DFT results

* Si dangling bond backed by two O and one Si near the SiO₂/Si(001) interface (model 2), 0.9 Å into the amorphous SiO2 from interface 1, total charge 0, reaction: Si-H + HCl → Si-Cl + H2: r2SCAN+rVV10 (remark: one path at one site in one model; not checked against measurements) E(initial) w.r.t. isolated passivated site (q = 0) + gas-phase HCl -0.38 eV, ΔE_TS relative to a lone neutral passivated DB and HCl gas 1.06 eV, relative energy of the final state (zero = neutral passivated site alone + HCl gas) -0.34 eV, energy of the separated products relative to the separated reactants -0.94 eV
* Si dangling orbital (•Si≡Ge2O) in the near-interface region of HfO₂/SiO₂ on (001)-oriented Si₀.₇₅Ge₀.₂₅ strained to the Si lattice, 0.4 Å into the Si0.75Ge0.25 from interface 4, the lower (001) face of Si0.75Ge0.25 against SiO2, total charge 0, reaction: among the atoms of Si-H + HCl, a step that breaks Si-H, O-H and Hf-Cl and forms Si-Cl and H-H: r2SCAN+rVV10 (remark: one path at one site in one model; not checked against measurements) E(initial) w.r.t. isolated passivated site (q = 0) + gas-phase HCl -1.94 eV, energy of the separated products relative to the separated reactants -1.09 eV